Computed values

| Crystal | Symmetry | System | Functional | Remark | Result | observed |
|---|---|---|---|---|---|---|
| metallic lead(223) surface | Fm-3m, #225 | unreconstructed, vicinal to (111) | RPBE on rescaled PBEsol geometries | not checked against measurements | E_surf 0.23 J m-2 | Pb (Fm-3m): mean surface energy = 0.56 J/m² (generally measured just below the melting point) |
| Si–O bond cleavage in SiF3-OSi(OSiH3)3 (a cluster model of SiO2) by HF2⁻ in aqueous solution | - | 3 further explicit waters, etchant at 1 mol/L, an alternative to the lowest path found, associative path | PBE0-D3(BJ)/SMD//B3LYP-D4 | this method missed its lab check; rough, as a constrained structure stands in for a saddle | maximum Gibbs energy rise from the reactants or any minimum to a later transition state at 25 °C 42.7 kJ mol⁻¹ | - |